DFT results

compound  symmetry  functional  remark  E_form [eV atom⁻¹]
CaWO3  #167  DFT-LDA  doubtful: it includes the strain energy of another functional's geometry  -2.70
LaPt4Ag  #187  PET-MAD-S 1.6 (machine-learned potential)  -  -0.70
AuPdSn  #44  HSE06 hybrid DFT  doubtful: it relaxed to a cell whose proportions differ from the given one's by over 8%  -0.30
SrScRu2Ge2  #99  r2SCAN meta-GGA  -  -0.60
La2S2BrI  #25  MACE-MPA-0+D3(BJ) (machine-learned potential)  doubtful: it relaxed to a cell whose proportions differ from the given one's by over 8%  -2.19
ScMnGe  #189  r2SCAN meta-GGA  -  -0.69
MoAg  #38  vdW-DF-cx  doubtful: it includes the strain energy of another functional's geometry  0.47
Mo6AlSi  Pm-3  rev-vdW-DF2  -  -0.27